formula	symmetry	case	theory	valence band maximum below the vacuum level [eV]
ordered Cd0.8Zn0.2S0.8Te0.2 (010) surface	Imm2, No. 44	8.3 Å thick	HSE06	5.57